Computed values

Q: What does r2SCAN+rVV10 give for a free-standing (111) film of 6 cation layers cut from cubic (fluorite, Fm-3m) CeO2 (1×2 cell, bare, doped with 2 Gd for Ce and 1 O vacancy per 102 Å² cell, dopants in the outermost cation layer) (remark: this method missed its lab check)?
A: The segregation energy relative to the film center (negative if favorable) is -0.096 eV per Gd.

Q: What does PBEsol on r2SCAN+rVV10 geometries give for an antipolar Pbca HfO2 (001) slab in vacuum (6 cation layers) (indexed on a 10.0 × 5.2 × 5.0 Å cell, bare, doped with 2 Gd for Hf and 1 O vacancy per 52 Å² cell, dopants in the outermost cation layer) (remark: the same calculation in r2SCAN+rVV10 missed its lab check; includes a rearrangement of a face with the dopants in the middle)?
A: The segregation energy relative to the film center (negative if favorable) is -0.623 eV per Gd.